[HSE06 on r2SCAN geometries] added Mo atom in a-TiO2, charge state q = +4, electron chemical potential at midgap, average over the cells' most stable sites (remark: not checked against measurements; a learned potential made the glass; charge or spin leaves the guest in some cells; an electronic state is unsure): insertion energy relative to an isolated Mo atom = -9.47 eV
[r2SCAN+rVV10] t-ZrO2 (101) slab in vacuum (P42/nmc, 5 cation layers), Miller indices refer to a 3.6 × 3.6 × 5.2 Å cell, 1 O per 45 Å² cell on each surface replaced by 2 Cl each (remark: not checked against measurements): effective coordination number (ECoN) of cation layer 1, counted from the surface (average of the two surfaces) = 5.9, effective coordination number (ECoN) of cation layer 2, counted from the surface (average of the two surfaces) = 6.7, effective coordination number (ECoN) of cation layer 3, counted from the surface (average of the two surfaces) = 6.7